CaGa$_{2}$Al$_{2}$(100) slab (P4/nmm, No. 129), 6.4 Å film / DFT-HSE06 / work function: 4.06 eV
Sr$_{3}$YZn$_{4}$(110) slab (P4/mmm, No. 123), 10.6 Å film / vdW-DF-C09 / work function: 1.61 eV
Zr3Ir2NiZnAl2 (Amm2), (010) surface, 18.3 Å film / BEEF-vdW / work function: 4.19 eV
Sc6NiGa5 (Cmmm), (010) surface, 6.9 Å film / DFT (LDA) (remark: doubtful: the result may have an error that comes from the set-up or the analysis) / work function: 4.37 eV
V$_{2}$Ni$_{13}$(100) slab (P$\bar{1}$, No. 2), 8.5 Å film / DFT-r2SCAN / work function: 4.65 eV
Fe3Al2B2 (Cmmm), (100) surface, 7.2 Å film / DFT-HSE06 (remark: doubtful) / work function: 4.21 eV
HfRh$_{2}$Al$_{5}$(100) slab (I4/mmm, No. 139), 10.1 Å film / optPBE-vdW / work function: 4.68 eV
Sc$_{6}$MnAs$_{2}$, (10$\bar{1}$0)-oriented slab, about 12 Å thick (on the ordered crystal's own axes), with La for the outermost Sc / DFT-r2SCAN (remark: doubtful) / work function: 2.39 eV